At the ωB97X-D3(BJ) level, the saddle point for the gas-phase TaH3(CH3O)2 + SiH4 → TaH4(CH3O) + SiH3OCH3 ligand-exchange reaction (on the singlet potential energy surface) shows an incipient Si–O bond distance of 1.85 Å and a Mayer bond order of the developing silicon–oxygen bond of 0.58. At the B3LYP-D4/C-PCM level, the intermediate in the aqueous cleavage of the Si-O bond of Si(OH)-O at a corner of the cage Si4O6, whose other corners bear H (a cluster model of SiO2) by H3PO4 (3 further explicit waters, etchant at 1 mol/L, associative path; at this point: adduct) shows an interatomic distance r(Si-O) for the bond to the departing group of 1.701 Å. At the B3LYP-D4/C-PCM level, aqueous Si(C(CH3)3)(CH3)2-OSiH3 (before any attack on the bond shown by the dash) shows an interatomic distance r(Si-O) for the bond to the departing group of 1.670 Å. According to ωB97X-D3(BJ), the product complex of the gas-phase ligand exchange Rh(C2H4)2(acac) + SiH2Cl2 → Rh(C2H4)2Cl + SiH2ClOC(CH3)(CHC(CH3)(O)) (singlet; acac: acetylacetonate) has a Si-O internuclear distance for the bond formed in going from reactants to products of 1.72 Å and a Si-O Mayer bond order (bond formed by the reaction) of 1.55. According to B3LYP-D4/C-PCM, the first intermediate in the aqueous cleavage of the Si-O bond of Si-OH at a corner of the cube Si8O12, whose other corners bear H (a cluster model of SiO2) by water (3 further explicit waters, in pure water, associative path; at this point: adduct) has an interatomic distance r(Si-O) for the bond to the departing group of 1.669 Å. According to B3LYP-D4/C-PCM, the second intermediate (Int2) in aqueous F⁻ cleavage of the Si-O bond in the Si(OSiH3)F2-OSiH3 SiO2 cluster model (4 further explicit waters, etchant at 1 mol/L, associative path; at this point: adduct) has an interatomic distance r(Si-O) for the bond to the departing group of 1.760 Å. According to B3LYP-D4/C-PCM, the first transition state in the aqueous cleavage of the Si-O bond of SiF3-OAl(OH)2(H2O) (a cluster model of a silicate of Al) by water (helped by H3PO4) (3 further explicit waters, etchant at 1 mol/L, associative path; at this point: Si-O forms and H transfer) has an interatomic distance r(Si-O) for the bond to the departing group of 1.569 Å, an unsigned wavenumber of the imaginary mode of 196 cm⁻¹, a Si···O distance for the bond being formed of 2.216 Å and a bond angle between the attacking and departing groups of 86 deg. At the B3LYP-D4/C-PCM level, TS1 of SiH(GeH3)2-OH + H2O (Si–O scission, H3PO4-assisted, aqueous, SiGe cluster model) (3 further explicit waters, etchant at 1 mol/L, associative path; at this point: Si-O forms and 2 H transfers) shows an interatomic distance r(Si-O) for the bond to the departing group of 1.831 Å, an unsigned wavenumber of the imaginary mode of 347 cm⁻¹, a Si···O distance for the bond being formed of 2.254 Å and a bond angle between the attacking and departing groups of 172 deg. At the B3LYP-D4/C-PCM level, the 2nd intermediate of Si-O scission in SiO2 wet etching (etchant H3PO4, water solvent, cluster model SiF3-OSi(OH)3) (4 further explicit waters, etchant at 1 mol/L, associative path; at this point: adduct) shows an interatomic distance r(Si-O) for the bond to the departing group of 1.715 Å. At the B3LYP-D4/C-PCM level, the first transition state in the aqueous cleavage of the Si-O bond of SiF-O at a corner of the prism Si6O9, on the edge between its two triangles, whose other corners bear H (a cluster model of SiO2) by water (3 further explicit waters, in pure water, associative path; at this point: Si-O forms) shows an interatomic distance r(Si-O) for the bond to the departing group of 1.633 Å, an unsigned wavenumber of the imaginary mode of 112 cm⁻¹, a Si···O distance for the bond being formed of 2.277 Å and a bond angle between the attacking and departing groups of 83 deg. According to B3LYP-D4/C-PCM, the first transition state in the aqueous cleavage of the Si-O bond of Si(CH2CH2CF3)(CH3)2-OSiH3 (a cluster model of a silylated oxide or low-k film) by water (3 further explicit waters, in pure water, associative path; at this point: Si-O forms) has an interatomic distance r(Si-O) for the bond to the departing group of 1.837 Å, an unsigned wavenumber of the imaginary mode of 56 cm⁻¹, a Si···O distance for the bond being formed of 1.972 Å and a bond angle between the attacking and departing groups of 77 deg. At the B3LYP-D4/C-PCM level, the first intermediate in the aqueous cleavage of the Si-O bond of Si(C(CH3)3)(OH)2-OSiH3 (a cluster model of a low-k film or a silane's monolayer) by HF with H3O⁺ (3 further explicit waters, etchant at 1 mol/L, its parts already together, associative path; at this point: adduct) shows an interatomic distance r(Si-O) for the bond to the departing group of 1.658 Å, an interatomic distance between Si and F in the new bond of 1.714 Å and an angle between the newly formed bond and the leaving-group bond of 93 deg. At the B3LYP-D4/C-PCM level, TS2 (aqueous Si–O cleavage by HF2⁻, Si(OH)2F-OSi(OH)3 cluster model of SiO2) (6 further explicit waters, etchant at 1 mol/L, associative path; at this point: Si-O breaks and H transfer) shows an interatomic distance r(Si-O) for the bond to the departing group of 1.923 Å and an unsigned wavenumber of the imaginary mode of 534 cm⁻¹. At the B3LYP-D4/C-PCM level, the second transition state in the aqueous cleavage of the Si-O bond of Si(OH)-O at a corner of the cube Si8O12, whose other corners bear H (a cluster model of SiO2) by water (helped by H3PO4) (3 further explicit waters, etchant at 1 mol/L, associative path; at this point: Si-O breaks and H transfer) shows an interatomic distance r(Si-O) for the bond to the departing group of 2.086 Å and an unsigned wavenumber of the imaginary mode of 697 cm⁻¹. At the B3LYP-D4/C-PCM level, the fourth intermediate in the aqueous cleavage of the Si-O bond of SiF3-OSn(OH)3 (a cluster model of a silicate of Sn) by F⁻ (3 further explicit waters, etchant at 1 mol/L, associative path; at this point: adduct) shows an interatomic distance r(Si-O) for the bond to the departing group of 1.873 Å. According to B3LYP-D4/C-PCM, the intermediate formed during Si–O scission of Si(OSiH3)2(OH)-OH (SiO2 model cluster) by H2F3⁻ in water (3 further explicit waters, etchant at 1 mol/L, associative path; at this point: adduct) has an interatomic distance r(Si-O) for the bond to the departing group of 1.854 Å, an interatomic distance between Si and F in the new bond of 1.723 Å and an angle between the newly formed bond and the leaving-group bond of 180 deg.